compound, case, method, remark, "O 1s binding energy shift without final-state effects, relative to the O average in the defect-free film [eV]", initial-state oxygen 1s core-electron binding energy minus that of the same atom without the defect [eV]
non-crystalline In–Ga–Zn oxide with [In]:[Ga]:[Zn] = 2:1:3, "O atom (bonded to 4 Zn; 3.64 Å from the defect) at interstitial H (charge -1; as a hydroxyl; nearest metals In at 2.5 Å, In at 2.5 Å, Zn at 2.9 Å, In at 2.9 Å and Zn at 3.0 Å)", r2SCAN, "not checked against measurements; a learned potential made the glass; metals trap two of the electrons, and in HSE06 such forms are almost never as stable as charge +1; includes a lasting rearrangement of the glass; without the cell's charged background, about 0.2 eV higher per unit of positive charge; with the core hole its sign may differ", 0.36, -0.01
amorphous Ga-Zn oxide (Ga:Zn = 1:2), "O atom (bonded to 4 Zn; 3.20 Å from the defect) at interstitial H (charge +1; as a hydroxyl; nearest metals Zn at 2.4 Å, Ga at 2.4 Å, Zn at 2.5 Å, Zn at 2.7 Å and Ga at 2.9 Å)", r2SCAN, "not checked against measurements; a learned potential made the glass; without the cell's charged background, about 0.2 eV higher per unit of positive charge; with the core hole its sign may differ", 0.14, -0.10